Computed values

[PBEsol ΔSCF on r2SCAN+rVV10 geometries] bare monoclinic HfO2(001), surface Hf atom (bonded to 6 O, and to S of the adsorbate; 1.0 Å below the adsorbate-free surface's top heavy atom) beside reacted EtSH (split into C2H5S (on Hf) and H (on O)), coverage 0.95 per nm² (remark: its lab check passed, but had no case like this; the surface is metastable, as it has a lower form; other products may be lower; less sure for a transition metal in a compound): core-level Hf 4f7/2 binding-energy shift (relative to the substrate's own line) = 0.15 eV